Computed values

Sr2Ru2As2N (C2/m, no. 12) by HSE06 → mean density of states in a window of roughly ±0.4 eV centred on EF 0.384 states/eV per atom
Nb2VMo (Fm-3m), (110) surface, 6.7 Å film by PBEsol → WF 4.71 eV
La3Cu2Zn (P4/mmm), (110) surface, 7.7 Å film by HISS (remark: doubtful: it includes the strain energy of another functional's geometry) → surface energy per unit area 0.86 J/m^2
TiNb2Ru3 (10-10) (P-3m1, no. 164), 11.4 Å film by r2SCAN+SOC → mean density of states in a window of roughly ±0.2 eV centred on EF 0.739 states/eV per atom
HfNbRh6 (P4/mmm, no. 123), neutral Hf vacancy, 32-atom cell, from the pure elements by r2SCAN+SOC (remark: doubtful: it includes the strain energy of another functional's geometry) → energy of formation 5.57 eV
PbClI (P3m1), sheet, 4 layers by vdW-DF-cx → cleaving energy 0.28 J/m^2
HfTa2N (100) (P4/nmm, no. 129), 9.8 Å film by SOGGA (remark: doubtful: it includes the strain energy of another functional's geometry) → surface energy per unit area 2.83 J/m^2
Li3CuCl4 (R3m, no. 160), neutral Cl vacancy (site 3 of 4), 32-atom cell by r2SCAN → total spin moment per cell 1 μ_B, highest spin magnetic moment among all atomic sites 0.040 μ_B
BiGaO3 (Cm) by PBEsol → directionally averaged hole effective mass (harmonic mean) 0.854 mₑ
Al4NP3 (Amm2, no. 38), neutral N vacancy, 32-atom cell, from the pure elements by r2SCAN → energy of formation 3.75 eV
CaIrCoSi2 (I-4m2, no. 119), neutral Ca-on-Ir antisite, 25-atom cell, from the pure elements by PBEsol → energy of formation 4.51 eV
CaNiCN (100) (P4/nmm, no. 129), 5.1 Å film by PBEsol → WF 3.12 eV
MgFePO5 (P1, no. 1) by PBEsol+DMFT → max. long-lived d moment (PM state) 4.703 μ_B, largest instantaneous d-electron local moment 4.730 μ_B
Ag5In4 (P-1), (010) surface, 9.1 Å film by r2SCAN → surface energy per unit area 0.70 J/m^2
WPt2 (Immm), In substituting for Pt, 10% In by r2SCAN → a-axis lattice constant 2.788 angstrom, lattice parameter b 4.015 angstrom, unit-cell parameter c 8.314 angstrom, mean distance between the dopant and its 12 nearest neighbours 2.846 angstrom, volumetric strain based on volume per atom 2.257 %
ScGe2BiTe5 (R3m, no. 160) by r2SCAN+rVV10 → a-axis lattice constant 4.179 angstrom, unit-cell parameter c 54.29 angstrom
PdNiF6 (11-20) (R-3, no. 148), 12.3 Å film by TASK → highest spin magnetic moment among all atomic sites 1.780 μ_B
ZrTiSe2Te2 (Pm, no. 6) by r2SCAN+D3(BJ) → heat of formation -1.16 eV per atom
Ba2ZnO3 (C2/c, no. 15) by TASK → theoretical largest spacing between adjacent energy levels near the Fermi level 4.598 eV, theoretical HOMO-LUMO energy gap ΔEHL 4.598 eV
BaWO4 (C2/c) by HSE06 → theoretical largest spacing between adjacent energy levels near the Fermi level 6.232 eV, theoretical HOMO-LUMO energy gap ΔEHL 6.232 eV
Rb2InBr5 (P4/mmm, no. 123) by PBEsol+D3 → single-crystal elastic constant C44 3.26 GPa, ω_max(Γ) of the simulation cell 202.5 cm⁻¹, ν (Hill average) 0.350
Ni6SiS2 (I4mm), Al substituting for Si, 1 in 4 by r2SCAN+SOC (remark: doubtful: it includes the strain energy of another functional's geometry) → energy of substitution -0.23 eV
In5CP3N (Cm) by PBEsol → mean separation ⟨d⟩ between nitrogen and its 6 closest neighbors 2.547 angstrom, mean separation ⟨d⟩ between phosphorus and its 6 closest neighbors 2.716 angstrom
AuCu7 (Fm-3m), neutral Au vacancy, 32-atom cell by PBEsol → mean density of states in a window of roughly ±0.4 eV centred on EF 0.316 states/eV per atom
CsBr3 (11-20) (R-3m, no. 166), 6.4 Å film by LDA → valence band maximum below the vacuum level 6.88 eV
Y3IrRhPtZn3 (P3, no. 143), Co at the Rh position, 1 in 6 by r2SCAN → energy of substitution 1.75 eV
TiMoS2Se2 (Pm, no. 6) by LDA → mean density of states in a window of roughly ±0.4 eV centred on EF 0.295 states/eV per atom
Ag2TeS3 (010) (Cc, no. 9), 5.7 Å film by HSE06 → mean NN distance 2.410 angstrom, slab thickness between the outermost nuclei 4.801 angstrom, shortest interatomic distance 2.347 angstrom
Cu3AgCd2Si2Te8 (C2, no. 5) by HSE06 → heat of formation -0.30 eV per atom
Ag2Cu2In (11-20) (R-3m, no. 166), 10.1 Å film by r2SCAN+D4 (remark: doubtful: it includes the strain energy of another functional's geometry) → surface energy per unit area 0.81 J/m^2
NbPo2H (R3m), sheet, 3 layers by HSE06+D3 → valence band maximum below the vacuum level 4.51 eV
AlBNP (Pmc21, no. 26) by r2SCAN → theoretical largest spacing between adjacent energy levels near the Fermi level 1.076 eV, theoretical HOMO-LUMO energy gap ΔEHL 1.076 eV